Calculated properties

We ran r²SCAN on a substitutional Al impurity at the In site (Al_In) (next to 1 N) in In4NPAs2 in Pmm2, No. 25 (1/16 substitution) and found that its cell parameter a is 4.066 Å, its b lattice parameter is 8.175 Å, its lattice constant c is 5.691 Å, its mean dopant–nearest-neighbour distance is 1.895 Å and its lattice volume change on a per-atom basis is -1.641 %.